{"formula": "Sc3CoBi", "sg": "P21/m", "xc": "r²SCAN", "shear modulus [GPa]": 29.6, "Young's modulus [GPa]": 77.1, "Poisson ratio": 0.30, "density [g/cm³]": 6.15, "hydrostatic bulk modulus [GPa]": 64.0, "universal anisotropy index": 0.93}
{"formula": "C10H14N2O4S", "sg": "P-1", "xc": "r2SCAN+rVV10 shifted to the HSE06 gap", "onset of direct absorption at 1 per μm [eV]": 4.14, "calculated onset above band gap [eV]": 0.02, "onset of direct absorption at 10 per μm [eV]": 4.15, "direct absorption at 589 nm [per μm]": 0.00, "efficiency of an ideal solar cell 0.5 μm thick by direct absorption [%]": 0.0}
{"formula": "Rb2TbBiSe4", "sg": "P2/m, No. 10", "xc": "r2SCAN+rVV10", "mean electron effective mass [electron masses]": 0.37}
{"formula": "ScHf3Fe8", "sg": "R3m, No. 160", "xc": "r²SCAN", "sizes of spin moments (with spin-orbit coupling, Sc) [μB]": 0.61, "sizes of spin moments (with spin-orbit coupling, Hf) [μB]": 0.62, "sizes of spin moments (with spin-orbit coupling, Fe) [μB]": 2.47, "net spin moment (with spin-orbit coupling) [μB per formula unit]": 14.47}
{"formula": "Cs2SrInSb2", "sg": "Ibam", "xc": "r2SCAN+rVV10", "plasma frequency [eV]": 1.74, "rms Fermi velocity [×10⁵ m/s]": 4.23, "resistivity times mean free path [×10⁻¹⁶ Ω m²]": 69.8, "lowest plasma frequency [eV]": 0.60, "highest plasma frequency [eV]": 2.55, "resistivity times mean free path along best axis [×10⁻¹⁶ Ω m²]": 33.4}
{"formula": "TiWCrMn", "sg": "F-43m, No. 216", "xc": "r²SCAN", "interband ε2 (3 eV)": 28, "interband ε2 (5 eV)": 19}
{"formula": "Fr5AuO2Te", "sg": "P4/mmm, No. 123", "xc": "r2SCAN+rVV10", "electron mass (in the ab plane) [m_e]": 0.61, "electron mass (along c) [m_e]": 0.36}
{"formula": "La3ScMg4", "sg": "P4/mmm, No. 123", "xc": "r²SCAN", "remark": "metallic, and in good metals electrons carry most of the heat", "bulk over shear modulus": 1.86, "longitudinal sound speed [km/s]": 3.91, "transverse sound speed [km/s]": 2.19, "mean sound speed [km/s]": 2.43, "Debye temperature [K]": 235, "minimum lattice thermal conductivity [W/(m K)]": 0.48}
{"formula": "SrSi6N8", "sg": "Imm2, No. 44", "xc": "r²SCAN", "mean Bader basin volume (Sr) [Å³]": 18.6, "mean Bader basin volume (Si) [Å³]": 4.4, "mean Bader basin volume (N) [Å³]": 16.4}
{"formula": "Y2Sc4C3S3", "sg": "C2/c, No. 15", "xc": "r²SCAN", "volume [Å³ per atom]": 16.7}
{"formula": "Na2SbB3O8", "sg": "P2_1/c, No. 14", "xc": "r²SCAN", "field gradient Vzz (Sb) [×10²¹ V/m²]": -10.4, "field gradient's asymmetry (Sb)": 0.31, "quadrupole coupling size (Sb) [MHz]": 136, "highest NQR line (Sb) [MHz]": 40.1}
{"formula": "CaPd3Si2", "sg": "Imma, No. 74", "xc": "r²SCAN", "mean Bader charge (Ca) [e]": 1.44, "mean Bader charge (Pd) [e]": -0.72, "mean Bader charge (Si) [e]": 0.37}
{"formula": "NbRhSi", "sg": "Pnma, No. 62", "xc": "r²SCAN", "shear modulus [GPa]": 125, "Young's modulus [GPa]": 319, "Poisson ratio": 0.28, "density [g/cm³]": 8.47, "hydrostatic bulk modulus [GPa]": 239, "universal anisotropy index": 0.25}
{"formula": "La4Ga3", "sg": "R-3m, No. 166", "xc": "r²SCAN", "electrons per atom (filled shells, La 5d)": 2.2, "band centre from the Fermi level (filled shells, La 5d) [eV]": -1.54, "electrons per atom (filled shells, La 4f)": 0.1, "band centre from the Fermi level (filled shells, La 4f) [eV]": -0.92, "electrons per atom (filled shells, Ga 4s)": 1.2, "band centre from the Fermi level (filled shells, Ga 4s) [eV]": -5.84}
{"formula": "CuP4S3I", "sg": "Cmce, No. 64", "xc": "HSE", "calculated least direct gap [eV]": 2.48, "calculated band gap with spin-orbit coupling [eV]": 2.37, "calculated least direct gap with spin-orbit coupling [eV]": 2.39}
{"formula": "Ca5PdGa2", "sg": "I4/mcm, No. 140", "xc": "r²SCAN", "unscreened plasma energy of free electrons [eV]": 2.33, "least unscreened plasma energy over polarisations [eV]": 2.27, "lowest plasmon [eV]": 10.64, "plasmonic quality −ε1/ε2 at 633 nm": 0.58, "sunlight absorbed by an opaque piece [%]": 39, "daylight through a 10 nm film [%]": 36}
{"formula": "Fe2(NH3)10OCl4·8NH3", "sg": "P-1, No. 2", "xc": "r2SCAN+U+rVV10", "formation energy [eV per atom]": -0.49}
{"formula": "C10H6Br4Cl2CuN2", "sg": "C2/c, No. 15", "xc": "r2SCAN+rVV10", "energy above hull [meV/atom]": 271, "cohesive energy [eV/atom]": 4.59, "density [g/cm³]": 2.70}
{"formula": "La2RuIn", "sg": "Cmcm", "case": "99Ru Mössbauer spectrum", "xc": "r²SCAN", "isomer shift against Ru metal (Ru) [mm/s]": 0.23, "quadrupole coupling (Ru) [mm/s]": -1.18, "field gradient Vzz (Ru) [×10²¹ V/m²]": -15.2, "field gradient's asymmetry (Ru)": 0.14}
{"formula": "BiMnNbO5", "sg": "P-1, No. 2", "xc": "r2SCAN+U", "formation energy [eV per atom]": -2.26}
{"formula": "SmRhZn", "sg": "Pnma, No. 62", "xc": "r²SCAN", "absorption of a small sphere in water (400 to 700 nm) [μm²/μm³]": 13, "absorption of a small sphere in water (700 to 1350 nm) [μm²/μm³]": 5.4}
{"formula": "Y2ScPd9", "sg": "P4/mmm, No. 123", "xc": "r²SCAN", "bulk modulus [GPa]": 144}
{"formula": "Mn2Pd3Au2", "sg": "C2/m, No. 12", "xc": "r²SCAN", "field gradient Vzz (Mn) [×10²¹ V/m²]": 1.02, "field gradient's asymmetry (Mn)": 0.64, "quadrupole coupling size (Mn) [MHz]": 8.14, "highest NQR line (Mn) [MHz]": 2.29}
{"formula": "UCCl", "sg": "C2/m, No. 12", "xc": "r2SCAN+rVV10", "nearest neighbours (C–C) [Å]": 1.39, "nearest neighbours (U–C) [Å]": 2.28, "nearest neighbours (U–Cl) [Å]": 2.81}